| Formula | Symmetry | System | Functional | Remark | Result |
|---|---|---|---|---|---|
| MgCdHF3 | Cmcm | +1% biaxial strain in the (001) plane | HSE06+D3(BJ) | - | calculated band-gap energy 5.98 eV |
| Al2ScN3 | No. 156 | - | PET-OMat-S (machine-learned potential) | without LO-TO splitting | highest Γ-point phonon frequency 755 cm-1 |
| AgCoRhNb | No. 47 | (001)-plane biaxial strain: +1% | GGA-PBEsol | - | volume per atom 14.2 Å³/atom |
| Sr3AlAs3 | Cmce | - | HSE06@PBE | - | calculated direct band gap 1.655 eV |
| Bi4Ga3Al | No. 215 | cell parameters taken from AlGa3Sb4 | GGA-PBEsol | doubtful | DOS within ~0.2 eV of E_F 0.041 states/eV per atom |
| PbOSe | No. 198 | - | r²SCAN | doubtful | DOS within ~0.4 eV of E_F 0.180 states/eV per atom |
| AlInSb2 | No. 156 | (0001)-plane biaxial strain: -1% | GGA-PBEsol | - | volume per atom 31.4 Å³/atom |
| VNa3As2Cl2 | No. 42 | pressure: 1 GPa | AM05 | - | volume per atom 23.5 Å³/atom |